Calculated properties

## Lu3Si5 on Ge(001)
r2SCAN results
interface energy: 0.859 J/m²

## amorphous Ta1O2.14N0.24 on 4H-SiC
dielectric-dependent PBE0 results
remark: a learned potential made the glass
theoretical insulator gap: 4.78 eV

## fcc Al (100) grown on orthorhombic RuSb2 (010), lattice match 4
r²SCAN+rVV10 results
shortest distance across: 2.46 Å
interface dipole: -0.497 eV

## tetragonal FePt (101) grown on cubic PtSn2 (111)
r²SCAN+rVV10 results
work of separation: 2.06 J/m²
shortest distance across: 2.66 Å
contact potential: 0.453 eV

## film of hexagonal CdSe (10-10) on tetragonal HgCdTe2 (100) [zincblende (110)]
r²SCAN+rVV10 with HSE06 band edges results
valence offset (film less substrate): -0.648 eV
conduction offset (film less substrate): 0.377 eV

## RhSi deposited on BeTe (001)
r²SCAN with HSE06 band edges results
remark: this method failed a lab check: a barrier's change between two contacts on one III–V crystal; this method failed a lab check: a barrier's change between two nitrides or other such compounds on Si or Ge
electron barrier: 2.17 eV
hole barrier: 0.236 eV

## Fm-3m Ag(111) on R-3m RbHoSe2(10-14)
r²SCAN+rVV10 results
remark: this method failed a lab check: work of separation
work of separation: 0.713 J/m²

## I41/amd Sn(100) on P63/mcm Sc5Ge3(10-10)
r²SCAN+rVV10 results
work of separation: 2.05 J/m²
shortest distance across: 2.93 Å
contact potential: 0.968 eV